{"compound": "monoclinic BaSrTi₂O₆", "space_group": "Cm", "method": "DFT-PBE", "remark": "doubtful: it includes the strain energy of another functional's geometry", "enthalpy of formation [eV atom⁻¹]": -3.1}
{"compound": "tetragonal HfZrGeSnO₈", "space_group": "I4̄", "method": "RPBE", "enthalpy of formation [eV atom⁻¹]": -2.3}
{"compound": "monoclinic CoAu₂F₈", "space_group": "P2₁/c", "method": "PBE+U", "enthalpy of formation [eV atom⁻¹]": -1.7}
{"compound": "SnGe2N4", "space_group": "Imma", "method": "PET-OMAD-S (machine-learned potential)", "enthalpy of formation [eV atom⁻¹]": 0.0}
{"compound": "wolframite-type ScTaO4", "space_group": "P2/c", "method": "DFT-PBEsol", "enthalpy of formation [eV atom⁻¹]": -3.3}
{"compound": "orthorhombic Mg₆CuSb", "space_group": "Amm2", "method": "DFT-PBEsol", "enthalpy of formation [eV atom⁻¹]": 0.0}
{"compound": "monoclinic ZrTaC₂", "space_group": "P2/m", "method": "DFT-PBE", "enthalpy of formation [eV atom⁻¹]": -0.8}
{"compound": "orthorhombic V₅MnO₉F₃", "space_group": "Amm2", "method": "PBE+U", "enthalpy of formation [eV atom⁻¹]": -2.6}